Formula	Theory	Remark	Thermochemical threshold energy at 0 K [eV]
gas-phase DEA reaction MoH$_{3}$ + e⁻ → MoH$_{2}$⁻ + H	ωB97M-V//ωB97X-D3(BJ)	not checked against measurements	1.44